{"formula": "layered hexagonal (held flat) AlN with Hf on 6.25% of the cation sites and compensating vacancies on 2.08% of the cation sites", "case": "clamped to the wurtzite phase's (0001) plane at +3% biaxial strain, one quasi-random Al44Hf3N48 cell", "xc": "HSE06 on r2SCAN+rVV10 geometries", "remark": "not checked against measurements", "highest filled level relative to the wurtzite film's (aligned at the anions) [eV]": 0.15, "lowest empty level relative to the wurtzite film's (aligned at the anions) [eV]": 0.42}
{"formula": "Hf-doped layered hexagonal Al0.75Sc0.25N with charge-compensating cation vacancies (Hf on 6.25%, vacancies on 2.08% of cation sites), layers held flat", "case": "+2% biaxial strain relative to the wurtzite phase's (0001) plane, one Al32Sc12Hf3N48 SQS cell", "xc": "HSE06 on r2SCAN+rVV10 geometries", "remark": "not checked against measurements", "highest filled level relative to the wurtzite film's (aligned at the anions) [eV]": 0.67, "lowest empty level relative to the wurtzite film's (aligned at the anions) [eV]": -0.20}